Si(100)-(2×1), with one Cl on each dimer atom, surface Cl atom (bonded to Ga of the adsorbate; 3.0 Å above the adsorbate-free surface's top heavy atom) beside reacted GaEt3 (split into C4H10ClGa (with Cl from the slab, with no bond to the surface) and C2H5 (on Si)), coverage 0.85 per nm² / r2SCAN+rVV10 (remark: other products may be lower) / distance from surface Cl to the bonded Ga atom of the adsorbate: 2.18 Å